First-principles data

A sheet of BiSnSbS4 (two layers, parallel, S over Sb) was studied in PBE0@PBE (remark: doubtful), where its electron affinity (EA) equals 4.8 eV.

Within DFT-PBEsol, ordered CdS0.5Se0.5 in P3m1, trigonal is found to have a conduction-band effective mass of 0.08 m_e.

Within DFT-PBEsol, Ni2Pd2Pt2CoMn in Pmmm, orthorhombic (1 + 1 superlattice) is found to have an average volume per atom of 13 A^3/atom.

Within DFT-PBEsol, AlCdC2Ni6 in P4/mmm, tetragonal (1 + 1 superlattice) is found to have a DOS near EF (about ±0.4 eV) of 0.536 states/eV per atom.

AuAg in P4/mmm, tetragonal (3 + 3 superlattice) was studied in DFT-PBEsol, where its bulk resistivity × MFP, c direction equals 9.467 10⁻¹⁶ Ω m².

A sheet of MoSeTe (two layers, turned 180°, Se over Te) was studied in DFT (LDA), where its theoretical electronic band gap equals 0.7 eV.

Within PBE+D3(BJ), a sheet of ZrSSe (two layers, turned 180°, S over Zr) (remark: doubtful) is found to have an electron affinity (EA) of 5.3 eV.

Ti4CN3 in Cmmm, orthorhombic was studied in DFT-PBEsol, where its DOS near EF (about ±0.4 eV) equals 0.356 states/eV per atom.